formula; symmetry; case; method; remark; result
cubic Mn₂Co₂₁B₆; Fm3̄m; neutral point defect Mn_{Co} (12-fold site), 29 atoms per supercell, pure elements as reference; DFT (PBEsol); doubtful: it includes the strain energy of another functional's geometry; E_f 0.02 eV
orthorhombic titanium monosilicide; Cmmm; point defect Zr_{Ti}, dopant: Zr, 25%; DFT (r2SCAN); -; density of states within about 0.4 eV of the Fermi energy 0.510 states/eV per atom
(1 0 0) tetragonal ordered In₀.₇₅Ga₀.₂₅Te surface; I4̄2m; 12.3 Å thick film; DFT (PBE); -; ionization potential (IP) 4.40 eV
SnGeTe2; Cm; (010) surface, 8.6 Å film; LDA+SOC; doubtful: it includes the strain energy of another functional's geometry; surface energy γ 0.39 J m⁻²
monoclinic Cd₃Se₂Te; P2₁; point defect S_{Se} (site 1 of 2), 1/8 substitution; LAK; doubtful: it includes the strain energy of another functional's geometry; energy of substitution -0.14 eV
trigonal WSiC₂; P3m1; -; PET-OMat-S (machine-learned potential); -; incompressibility 216 GPa
(0 1 0) orthorhombic Al₃PAs₂ surface; Imm2; 12.0 Å thick film; LAK; -; electron affinity χ 4.10 eV
indium metal; -; (111)-oriented film, approximately 8 Å thick, with Au on the outermost In sites; DFT (PBE); -; E_vac − EF 4.00 eV
orthorhombic potassium niobium oxide; Amm2; neutral point defect v_{O} (5-fold site), supercell size: 30 atoms; DFT (r2SCAN); -; "mean outward NN displacement Δr around the defect 0.075 angstrom; largest host-atom relaxation distance 0.161 angstrom"
rhombohedral Si₉C; R3m; neutral point defect v_{Si} (site 8 of 9), 40-atom simulation cell, C-rich chemical potentials; DFT (PBE); doubtful: it includes the strain energy of another functional's geometry; E_f 2.95 eV
tetragonal Cu₂NF; P4̄m2; point defect C_{N}, 1/8 substitution; DFT (PBEsol); -; "lattice parameter a 2.859 angstrom; cell parameter along the c axis 5.586 angstrom; ⟨d⟩ from the doped site to its 4 NNs 1.874 angstrom; per-atom volume change ΔV/V0 -0.336 %"
orthorhombic Rb₂TeBr₃Cl₃; Fmm2; -; DFT (PBE); -; "average ε∞ 4.164; long-wavelength refractive index n∞ averaged over polarisation directions 2.041"